When Sb2Sr2Te [No. 139] is calculated with SevenNet-0 (machine-learned potential), the enthalpy of formation is -1.04 eV per atom.
We ran DFT-HSE06 on Au4In4Se5Te3 [No. 1] and found that its enthalpy of formation is -0.43 eV per atom.